DFT (r2SCAN) run on Pd3Se2 (space group R32) finished: calculated density = 8.38 g/cc, energy relative to competing phases = 16 meV atom⁻¹, cohesive energy E_c = 3.78 eV/atom, total DOS at the Fermi energy = 0.37 per eV per atom
r2SCAN+rVV10, harmonic run on Rb2HgP (space group R-3m) finished: r2SCAN wavenumber of the lowest Γ-point optical phonon (negative when imaginary) = 27 cm⁻¹, r2SCAN wavenumber of the highest optical mode at Γ excluding the non-analytical term = 322 cm⁻¹, r2SCAN frequency of the softest cell-doubling mode (imaginary shown as negative) = 13 cm⁻¹, frequency of the leading phonon instability in r²SCAN (negative, 0 if no mode is unstable) = 0 cm⁻¹, maximum phonon frequency (r2SCAN) = 351 cm⁻¹, centre of gravity of the r²SCAN vibrational density of states = 93 cm⁻¹
DFT (r2SCAN) run on Pt13Cu19 (space group Fm-3m) finished: calculated density = 14.84 g/cc, energy relative to competing phases = 34 meV atom⁻¹, cohesive energy E_c = 4.76 eV/atom, total DOS at the Fermi energy = 0.49 per eV per atom
hybrid DFT (HSE06) run on MgV2O3 (space group C2/m) finished: calculated minimum direct band gap = 3.17 eV, calculated density = 4.96 g/cc, energy relative to competing phases = 9 meV atom⁻¹
DFT-PBEsol run on La2PdGe2 (space group I41md) finished: calculated bandgap energy = 0.00 eV
the RPA on formation and cohesion (on r2SCAN's orbitals) run on 1T-ZrS2 finished: RPA cohesive energy = 5.53 eV/atom [observed: cohesive energy = 5.98 eV per atom (heats of formation)]
DFT (r2SCAN) run on Zr5Al2C3 (space group R-3m) finished: modulus of rigidity (G) = 107 GPa, Young's modulus E = 256 GPa
DFT (r2SCAN) run on TcMn6Os (space group Amm2) finished: atomic volume = 13.8 Å3/atom
r2SCAN+rVV10 run on FeRuP3 (space group Pnma) finished: calculated density = 6.30 g/cc, energy relative to competing phases = 89 meV atom⁻¹, cohesive energy E_c = 4.97 eV/atom, total DOS at the Fermi energy = 0.01 per eV per atom
r2SCAN+U run on CaCuO2 (space group Cmmm) (remark: not an altermagnet) finished: current spin polarization along the optimal direction = 0.00 %, maximum altermagnetic spin splitting = 0.00 eV, mean altermagnetic spin-splitting energy ⟨ΔE⟩ = 0.000 eV
DFT (r2SCAN) run on MnFeB (space group C2/m), (10-2) surface finished: surface energy σ = 2.52 J/m²
PBEsol+DMFT at 600 K with a fixed double counting, paramagnetic run on W7Mo8Co (space group Pm-3m) finished: calculated paramagnetic-phase band gap from dynamical mean-field theory = 0.0 eV, DMFT quasiparticle mass enhancement m*/m_b = 1.54, linear specific-heat coefficient γ (DMFT, per f.u.) = 57.3 mJ/(mol K²), largest unscreened (instantaneous) local moment along one axis within DMFT = 1.73 μB, maximum persistent local moment μ_loc (one Cartesian component, paramagnetic DMFT) = 0.86 μB
hybrid DFT (HSE06) run on Fe2VO5 (space group P4122) finished: mean AM spin splitting at the HSE06 level = 0.259 eV
r2SCAN+rVV10 run on NiIn2Sb3 (space group P63/mmc) finished: magnetization M = 0.00 μB/atom
r2SCAN+rVV10 run on MnFeSe2I (space group C2/m) finished: atomic volume = 25.1 Å3/atom
DFT (r2SCAN) run on (1 0 2)-oriented chalcopyrite BeSnP2 surface finished: surface energy σ = 1.04 J/m²
r2SCAN+U+rVV10 run on FeNbO2F4 (space group Cmmm) finished: largest atomic magnetic moment = 4.07 μB, magnetisation μ_0M = 0.00 T, energy advantage of parallel spin alignment over the best alternative arrangement = -19 meV per magnetic atom
DD-r2SCANH with spin-orbit coupling run on SrZr(BO3)2 (space group R-3c) finished: bandgap difference (lowest direct − fundamental, DD-r2SCANH) = 0.00 eV
DFT (r2SCAN) run on MnPd4H (space group C222) finished: largest atomic magnetic moment = 4.20 μB, magnetisation μ_0M = 0.73 T, abs((N_↑ − N_↓)/(N_↑ + N_↓)) at E_F = 46 %, energy advantage of parallel spin alignment over the best alternative arrangement = 14 meV per magnetic atom
r2SCAN+rVV10 run on NbAs3O3 (space group P-1), spin polarization neglected finished: calculated density = 5.15 g/cc, cohesive energy E_c = 5.03 eV/atom, total DOS at the Fermi energy = 0.009 per eV per atom
DFT (r2SCAN) run on Yb2MoN4 (space group P21212) finished: atomic volume = 12.7 Å3/atom
DFT (r2SCAN) run on Mn7Ir2Ga (space group I41/amd) finished: magnetization M = 0.00 μB/atom
r2SCAN+rVV10 run on B2O3 (space group Cc) finished: ε_s = 2.9 [observed: B2O3 (amorphous): static permittivity = 3.2 (trace sodium oxide impurity)]
DFT (r2SCAN) run on Na2Mg3Pb2 (space group Ibam) finished: calculated bandgap energy = 0.00 eV